Calculated properties

DFT-HSE06 gives a Ga antisite on the As site paired with a N-on-As substitution (GaAs–NAs) in zincblende gallium arsenide (F-43m) (charge 0, spin 1, about Cs symmetry, nucleus: As with 4 Ga at 2.45 to 2.47 Å, 4.02 Å from the atom with the most spin, mean of 2 alike, the higher in isotropic coupling's size of 2 such) (remark: the ground state is unsure; the isotropic part lacks core polarization; in a test radical the isotropic part was over 25% off the all-electron value) a smallest-magnitude principal value of the ⁷⁵As hyperfine tensor of 14.1 MHz, a ⁷⁵As A-tensor principal value (second largest in magnitude) of 14.7 MHz and a ⁷⁵As A-tensor principal value A3 (ordered by increasing magnitude) of 41.7 MHz.